[DFT (r2SCAN)] BaO8Cl2 (Fddd), N substituting for O (2-fold site), 1 in 32: total spin magnetic moment of the cell = 1 Bohr magnetons, largest atomic spin magnetic moment = 0.488 Bohr magnetons
[r2SCAN+D4] CuRbCl₃ (#139), neutral Cl-site vacancy (V_Cl) (6-fold site), supercell of 40 atoms: total spin magnetic moment of the cell = 1 Bohr magnetons, largest atomic spin magnetic moment = 0.406 Bohr magnetons
[DFT-PBEsol] InAg₂NaCl₆ (#146), Cd-on-In substitution (Cd_In), sublattice concentration 1/4 (remark: doubtful): total spin magnetic moment of the cell = 0.185 Bohr magnetons, largest atomic spin magnetic moment = 0.023 Bohr magnetons
[r2SCAN+rVV10] benitoite-type BaSi₄O₉, Co-on-Si substitution (Co_Si) (6-fold site), sublattice concentration 1/8: total spin magnetic moment of the cell = 5 Bohr magnetons, largest atomic spin magnetic moment = 3.377 Bohr magnetons
[HSE06+D3(BJ)] 1T-VSe₂ (#164), Sb-on-vanadium substitution (Sb_V), sublattice concentration 1/9: total spin magnetic moment of the cell = 9.053 Bohr magnetons, largest atomic spin magnetic moment = 2.051 Bohr magnetons
[r2SCAN+rVV10] Pb2CdO2I2, N substituting for O in a sheet, 1 in 10: total spin magnetic moment of the cell = 1 Bohr magnetons, largest atomic spin magnetic moment = 0.552 Bohr magnetons
[hybrid DFT (HSE06)] Al₂SrAs₂ (#194), neutral As-site vacancy (V_As), supercell of 40 atoms (remark: doubtful): total spin magnetic moment of the cell = 0.499 Bohr magnetons, largest atomic spin magnetic moment = 0.022 Bohr magnetons
[DFT (r2SCAN)] AlK₃O₃ (#12), Ge-on-Al substitution (Ge_Al), sublattice concentration 1/4: total spin magnetic moment of the cell = 1 Bohr magnetons, largest atomic spin magnetic moment = 0.132 Bohr magnetons
[DFT (r2SCAN)] CdBeMg₂S₄ (#160), Ag-on-Cd substitution (Ag_Cd) (site 1 of 2), sublattice concentration 1/6 (remark: doubtful: the moment doesn't fit the electron count, so bands are partly filled on this k-mesh): total spin magnetic moment of the cell = 0.535 Bohr magnetons, largest atomic spin magnetic moment = 0.102 Bohr magnetons
[MGGAC] chalcopyrite CdGeP2 (I-42d), Bi substituting for Ge, 1 in 10: total spin magnetic moment of the cell = 1 Bohr magnetons, largest atomic spin magnetic moment = 0.110 Bohr magnetons
[AM05] CsC (#62), B-on-C substitution (B_C) (6-fold site), sublattice concentration 1/16: total spin magnetic moment of the cell = 1 Bohr magnetons, largest atomic spin magnetic moment = 0.455 Bohr magnetons
[DFT (LDA)] Co₃CrMg₂S₈ (#166), Sn-on-Co substitution (Sn_Co), sublattice concentration 1/6 (remark: not the ground state): total spin magnetic moment of the cell = 5.001 Bohr magnetons, largest atomic spin magnetic moment = 2.726 Bohr magnetons
[DFT (LDA)] 1T-PtS₂, Ta-on-Pt substitution (Ta_Pt), sublattice concentration 1/9 (remark: doubtful): total spin magnetic moment of the cell = 0.031 Bohr magnetons, largest atomic spin magnetic moment = 0.009 Bohr magnetons
[DFT (r2SCAN)] Zr₂Gd₂O₇ pyrochlore, F-on-O substitution (F_O) (next to 2 Zr), sublattice concentration 1/28: total spin magnetic moment of the cell = 57 Bohr magnetons, largest atomic spin magnetic moment = 6.922 Bohr magnetons
[HISS] FeCaSrBaO₆ (#216), K-on-Ca substitution (K_Ca), sublattice concentration 1/4: total spin magnetic moment of the cell = 13 Bohr magnetons, largest atomic spin magnetic moment = 2.902 Bohr magnetons
[DFT (r2SCAN)] ordered Rb₀.₈K₀.₂F (#71), neutral F interstitial (Fᵢ), supercell of 30 atoms: total spin magnetic moment of the cell = 1 Bohr magnetons, largest atomic spin magnetic moment = 0.507 Bohr magnetons